{"formula": "O solute at the Σ13 (320)/[001] symmetrical tilt grain boundary of fcc Cu", "case": "areal solute density 1/0.69 nm⁻²", "xc": "GGA-PBEsol", "remark": "only its sign in r2SCAN was checked against measurements", "Rice-Wang embrittlement energy per solute atom, signed negative for embrittlers and positive for cohesion enhancers, solute at its lowest-energy site on either fracture surface [eV]": -1.12}
{"formula": "4H-silicon carbide", "case": "H interstitial, 4H host, orientation-averaged, defect in the +1 charge state, scattering by free electrons and holes omitted", "xc": "HSE06 (partly with r²SCAN force constants) + T-matrix and Boltzmann transport", "remark": "the same calculation in r2SCAN missed its lab check on dopants that give free carriers; the defect's scattering is probably a little low; rough, as an atom is too loosely held to be harmonic", "defect concentration nd that lowers κL by 10% at 300 K [cm⁻³]": 3.1e+18, "defect concentration nd that lowers κL by 50% at 300 K [cm⁻³]": 1.1e+20}